Within DFT (r2SCAN), the (111) surface of MgFeH3 in Pm-3m is found to have a surface energy per unit area of 1.02 J/m².
Within DFT (r2SCAN), a (311)-oriented pyrite-type SnO2 surface in Pa-3 is found to have a surface energy per unit area of 1.55 J/m².
Within DFT (r2SCAN), a (0001)-oriented Co4YLu surface in P-3m1 is found to have a surface energy per unit area of 1.42 J/m².
Within r2SCAN+rVV10, a (20-3)-oriented NOF3 surface in Cc is found to have a surface energy per unit area of 0.13 J/m².
Within DFT (r2SCAN), a (110)-oriented antiperovskite SnCa3O surface in Pm-3m (remark: may be polar) is found to have a surface energy per unit area of 1.41 J/m².
Within DFT (r2SCAN), a (120)-oriented HgCu2SiTe4 surface in Pmn2_1 is found to have a surface energy per unit area of 0.28 J/m².
Within DFT (r2SCAN), a (101)-oriented ReW surface in P4/nmm is found to have a surface energy per unit area of 3.65 J/m².
a (11-22)-oriented Au2Ba surface in P6/mmm was studied in r2SCAN+rVV10, where its surface energy per unit area equals 0.74 J/m².
Within r2SCAN+rVV10, the (3-1-21) surface of HgCd3Se8 in R-3 is found to have a surface energy per unit area of 0.49 J/m².
Within r2SCAN+rVV10, a (311)-oriented RbAsCl6 surface in F-43m (remark: may be polar) is found to have a surface energy per unit area of 0.20 J/m².
Within DFT (r2SCAN), a (10-2)-oriented Mg2LiGeP3 surface in Cc is found to have a surface energy per unit area of 0.64 J/m².
Within r2SCAN+U, a (10-17)-oriented Cr2PtNiO6 surface in R3 (remark: may be polar) is found to have a surface energy per unit area of 1.77 J/m².
Within DFT (r2SCAN), a (111)-oriented VCs3O4 surface in Pnma is found to have a surface energy per unit area of 0.27 J/m².
Within DFT (r2SCAN), the (101) surface of LiCaCuSiS4 in P21/c is found to have a surface energy per unit area of 0.38 J/m².
Within r2SCAN+rVV10, a (21-31)-oriented Zn2Pt3Ba surface in P6/mmm is found to have a surface energy per unit area of 1.52 J/m².
a (10-11)-oriented Ga2LiCsS2Cl4 surface in P3_1 was studied in DFT (r2SCAN), where its surface energy per unit area equals 0.29 J/m².